With r2SCAN, we obtain for Na substituting for Y in YB6 in Pm-3m (1 in 8) (remark: doubtful) a substitutional energy of 1.21 eV.
Calculations on CuSiAsS(11-20) in R3m (7.5 Å thick film) with HISS yield a calculated band gap E_g of 1.52 eV.